[revPBE] SiC (P6₃/mmc, No. 194), (112̄0) face, 4.3 Å film (remark: doubtful): DOS near E_F (about ±0.4 eV) = 0.441 states/eV per atom
[vdW-DF-cx] B27 TiSi, (100) face, 9.8 Å film (remark: doubtful: it includes the strain energy of another functional's geometry): surface energy σ = 2.76 J/m^2
[MACE-MPA-0+D3(BJ) (machine-learned potential)] Ti₂CaSrO₆ (I4̄2m, No. 121), (100) face, 8.2 Å film: surface energy σ = 1.34 J/m^2
[rVV10] SnTiSe₄ (P2/m, No. 10), two-dimensional crystal, 4 layers: cleavage energy = 0.46 J/m^2
[PBE] Al₄P₃As (Cm, No. 8), (010) face, 3.9 Å film: E_vac − E_VBM = 5.93 eV
[PBE+D4] GaKCs₂Cl₆ (F4̄3m, No. 216) (remark: doubtful: it includes the strain energy of another functional's geometry): E_f = -1.68 eV/atom
[r²SCAN] SiO₂ (Cc, No. 9), (010) face, 13.1 Å film: average nearest-neighbor distance ⟨d_NN⟩ = 1.581 Å, extent of the slab's atomic coordinates along the surface normal = 11.67 Å, shortest interatomic distance d_min = 1.528 Å
[PBEsol] Ge3C (P3m1), neutral C vacancy, 36-atom cell: average outward breathing displacement of the defect's nearest neighbours = -0.244 Å, largest displacement of a host atom = 1.505 Å